When Sc/F co-substituted polar orthorhombic Hf₀.₅Zr₀.₅O₂, Sc at 3.12% of the cation sublattice and F at 1.56% of the anion sublattice (stress-free, one quasi-random Zr16Hf15ScO63F cell, uniform polarization reversal with the polar and spacer layers swapping roles) is calculated with r2SCAN+rVV10 (remark: not checked against measurements; another path to the same state is lower), the switching barrier is 102.7 meV per formula unit.

When the reaction O-H* + Zr(NMe2)4 → O-Zr(NMe2)3* + HNMe2 (first ligand exchange) on hydroxylated monoclinic HfO2(-111), with 2.3 terminal OH, 2.3 bridging OH and 2.3 H2O per nm² (1.31 nm² cell) is calculated with r2SCAN+rVV10 (remark: this method missed its lab check on barriers; a barrierless path may exist; other bonds change too), the activation barrier (from the adsorbed state) is 0.01 eV, the transition-state energy (relative to the separated reactants) is -1.64 eV and the reverse barrier (from the adsorbed products) is 0.23 eV.

We ran PBEsol (partly with r2SCAN force constants) + T-matrix on a Se-for-O substitution in β-Ga₂O₃ in C2/m, no. 12 (threefold (two octahedral Ga neighbors) O site, neutral) (remark: not checked against measurements) and found that its lowest resonant phonon-scattering frequency (sharp or broad, from the scattering phase shifts) is 3.2 THz.

When an Al interstitial defect in Hf1 O4 Zr1 in P1̄, no. 2 (an ordered alloy) is calculated with r2SCAN with HSE06 band edges (remark: a lower state may be missing; a charge may not be stable; the host's gap may be too narrow; the carriers probably lie mostly on the host's atoms), the transition level above valence band (0/-1) is 5.05 eV and the transition level below conduction band (0/-1) is 0.32 eV.

We ran RPBE on r2SCAN geometries on a Be-for-N substitution in Al1 N2 Ti1 in I4₁/amd, no. 141 (an ordered alloy) (remark: not checked against measurements) and found that its solution energy (against bulk Be and N2) is 5.96 eV.

When S on C's site next to S on C's site in 4H-SiC in P63mc (4H polytype, charge +1, spin 1/2, on the hexagonal site of C and the quasi-cubic site of C, about Cs symmetry, nucleus: Si with 3 C at 1.84 to 1.86 Å and 1 S at 2.29 Å, with the most spin) is calculated with HSE06 hybrid DFT, the net spin on the atom (in its Voronoi cell) is 0.249 electrons, the net s spin on the atom (in its PAW sphere) is 0.010 electrons, the net p spin on the atom (in its PAW sphere) is 0.089 electrons and the net d spin on the atom (in its PAW sphere) is 0.018 electrons.

We ran harmonic transition-state theory on optB88-vdW//rev-vdW-DF2 on the decomposition of adsorbed CHCHCCHCH to adsorbed CHCHCCHC and adsorbed H on silicon-terminated HfSi(210) (indexed with b < c < a) (remark: the same calculation in rev-vdW-DF2 missed its lab check on barriers) and found that its log10 of the forward rate constant in s⁻¹ (200 °C) is 3.2, its log10 of the forward rate constant in s⁻¹ (300 °C) is 5.0, its log10 of the forward rate constant in s⁻¹ (400 °C) is 6.2 and its log10 of the backward rate constant in s⁻¹ (300 °C, per site at unit coverages) is 5.9.

When the band of the Si-O stretch of OH bonded to Si (mixed with the bend of OH bonded to Si; motion of the slab's own bonds; 6 modes per cell) at the reacting site before the step O-H* + HfCp2Me2 → O-Hf(C5H5)2Me* + CH4 on α-cristobalite SiO₂(101) with a single-silanol density of 4.9 nm⁻² (1.6 nm² cell) is calculated with DFT (PBEsol) (remark: such values missed their lab check in r2SCAN+rVV10), the harmonic wavenumber (intensity-weighted mean) is 906 cm-1.

When an Al–C defect pair (Al(B)–C(B)) in h-BN (at the measured lattice, charge 0, spin 1/2, about C1 symmetry, nucleus: B with 3 N at 1.41 to 1.49 Å, 2.58 Å from the atom with the most spin) is calculated with HSE06 hybrid DFT (remark: in a test radical the isotropic part was over 25% off the all-electron value), the isotropic ¹¹B hyperfine coupling a is 3.02 MHz and the axial ¹¹B hyperfine coupling b (A∥ = a + 2b) is 2.47 MHz.

When an ordered monolayer of the carboxylic acid C19H38O2 (R-COOH → RCOO* + ½ H2, R = octadecyl) on bare Al(111) is calculated with optB88-vdW on rev-vdW-DF2 geometries (remark: this kind of calculation missed its lab check), the packing density with the lowest energy per molecule (out of 3.63, 4.15 and 4.84) is 4.15 molecules/nm².

We ran G₀W₀@r2SCAN + r2SCAN relaxation energies on a Sb-for-Zn substitution in zinc-blende ZnS (remark: a charge may not be stable; an unsure finite-size correction; the host's gap may be too narrow; not converged with the cell's size; not checked against measurements) and found that its transition level above valence band (+3/+2) is 0.32 eV.

We ran LAK on r2SCAN geometries on an O atom (bonded to 2 In and 2 Zn; 3.23 Å from the defect) at an O vacancy (charge 0; the missing O was bonded to 1 In and 3 Zn; nearest metals In at 1.7 Å, Zn at 1.8 Å, Zn at 2.1 Å, Zn at 2.5 Å and In at 3.3 Å) in a-InZnO (In:Zn = 1:3) (remark: such values missed their lab check; a learned potential made the glass; it may ionize in a larger cell; the sign means little, as η is near 1) and found that its quadrupole coupling C_Q of ¹⁷O is 2.09 MHz.

When an intermediate of the gas-phase ligand exchange WOF4 + AlI3 → WOF3I + AlFI2 (singlet, with both the old and the new bonds, off the path) is calculated with PW6B95-D3(BJ)//ωB97X-D3(BJ) (remark: not checked against measurements), the enthalpy at 298 K relative to the separated reactants is -84.1 kJ/mol.

We ran harmonic transition-state theory on optB88-vdW//rev-vdW-DF2 on hydrogenation of the surface acac ligand to Hacac* by H₂O₂*, leaving OOH*, on Pt(111) (Hacac: acetylacetone (enol), acac: acetylacetonate) (remark: the same calculation in rev-vdW-DF2 missed its lab check on barriers) and found that its log10 of the backward rate constant in s⁻¹ (300 °C, per site at unit coverages) is 13.1.

When AlFI₂ on aluminum-terminated D0₂₃-structured ZrAl₃(110) is calculated with RPBE//rev-vdW-DF2 (remark: the same calculation in rev-vdW-DF2 missed its lab check on binding energies), the harmonic free energy of adsorption at 10 Pa (200 °C) is -0.35 eV, the harmonic free energy of adsorption at 10 Pa (300 °C) is -0.07 eV and the harmonic free energy of adsorption at 10 Pa (400 °C) is 0.20 eV.

We ran r2SCAN+rVV10//rev-vdW-DF2 on the reaction Ti(N(CH3)2)2Cl2* → Ti(CH3NCH2)(N(CH3)2)Cl2* + H* on Si/Ti-terminated Ti5Si3(0001) (remark: this method puts whole depositions too far uphill; run without spin, with rev-vdW-DF2's change with spin added; the program warned about an electronic state) and found that its reaction energy (each species adsorbed separately) is -1.22 eV.

We ran HSE06 on r2SCAN geometries on an O atom (bonded to 2 In and 2 Zn; 2.64 Å from the defect) at an O vacancy (charge +2; the missing O was bonded to 1 In and 3 Zn; nearest metals In at 1.9 Å, Zn at 2.2 Å, Zn at 2.6 Å, Zn at 3.0 Å and Zn at 3.3 Å) in a-InZnO (In:Zn = 1:1) (remark: such values missed their lab check; a learned potential made the glass; includes a lasting rearrangement of the glass; the sign means little, as η is near 1) and found that its quadrupole coupling C_Q of ¹⁷O is -2.10 MHz.

We ran r2SCAN meta-GGA on an unsupported (110) film with a thickness of 4.91 nm, made of Mo in Im3̄m, no. 229 (22 atomic layers, 300 K, current along [1-1-1]) (remark: not checked against measurements) and found that its ballistic conductance per width (Fermi level shifted by -0.2 eV) is 71.8 G₀/nm, its ballistic conductance per width (Fermi level shifted by -0.1 eV) is 74.3 G₀/nm, its ballistic conductance per width (Fermi level shifted by +0.1 eV) is 79.6 G₀/nm and its ballistic conductance per width (Fermi level shifted by +0.2 eV) is 85.3 G₀/nm.

We ran transition-state theory with Eckart tunneling on PBE0-D3(BJ)//ωB97X-D3(BJ) on the gas-phase addition MoO2Cl2 + GeH4 → Mo(GeH3O)(OH)Cl2 (remark: not checked against measurements; needs a change of spin, so may be far slower; may be far slower at low pressure; a path in another spin may be far faster) and found that its log10 of the rate constant in cm³ molecule⁻¹ s⁻¹ (100 °C, singlet path, high-pressure limit) is -34.7, its log10 of the rate constant in cm³ molecule⁻¹ s⁻¹ (200 °C, singlet path, high-pressure limit) is -30.3, its log10 of the rate constant in cm³ molecule⁻¹ s⁻¹ (300 °C, singlet path, high-pressure limit) is -27.3 and its log10 of the rate constant in cm³ molecule⁻¹ s⁻¹ (400 °C, singlet path, high-pressure limit) is -25.2.

We ran r2SCAN+rVV10 on r2SCAN geometries on amorphous HfAl₂O₅ with one added W atom (charge +2, Fermi level at mid-gap, mean over cells' lowest sites) (remark: not checked against measurements; a learned potential made the glass) and found that its solution energy (against bulk W) is 3.16 eV and its solution energy (against a free W atom) is -5.19 eV.

When an O atom (bonded to 2 In and 1 Ga; 3.15 Å from the defect) at an O vacancy (charge +2; the missing O was bonded to 3 Ga; nearest metals Ga at 1.6 Å, Ga at 2.1 Å, Ga at 2.7 Å, Ga at 2.7 Å and In at 3.2 Å) in InGaZnO₄ (amorphous, quench rate = 3 K/ps) is calculated with HSE06 on r2SCAN geometries (remark: such values missed their lab check; a learned potential made the glass; includes a lasting rearrangement of the glass), the quadrupole coupling C_Q of ¹⁷O is -5.58 MHz.

When Pd on Si's site in β-Si3N4 in P63/m (charge -3, spin 1/2, about C1 symmetry, nucleus: N with 3 Si at 1.68 to 2.12 Å and 1 Pd at 2.06 Å, 2.06 Å from the atom with the most spin) is calculated with r2SCAN on HSE06 geometries, the quadrupole coupling eQVzz/h of ¹⁴N is 1.12 MHz and the net spin on the atom (in its Voronoi cell) is 0.035 electrons.

We ran DD-r2SCAN on an Al–Sn defect pair (Al(Si)–Sn(Si)) in Si (net spin 1 μB at charge 0 and 0 μB at charge -1) (remark: the pair isn't bound at some charges; from an extrapolated curve; such values missed their lab check) and found that its relaxation energy (charge 0, from the geometry of charge -1) is 0.10 eV and its Huang Rhys factor (charge 0, from the geometry of charge -1) is 4.5.

When a Ga atom (bonded to 4 O; 3.24 Å from the defect) at interstitial H (charge +1; as a hydroxyl; nearest metals In at 2.7 Å, In at 2.8 Å, Zn at 2.8 Å, Zn at 2.8 Å and Ga at 3.1 Å) in a-InGaZnO (In:Ga:Zn = 2:1:3) is calculated with r2SCAN meta-GGA (remark: not checked against measurements; a learned potential made the glass; includes a lasting rearrangement of the glass; without the cell's charged background, about 0.2 eV higher per unit of positive charge; with the core hole its sign may differ), the initial-state Ga 1s binding-energy shift (relative to its element's mean in the defect-free film) is 0.26 eV and the initial-state Ga 1s binding-energy shift (relative to the same atom without the defect) is 0.08 eV.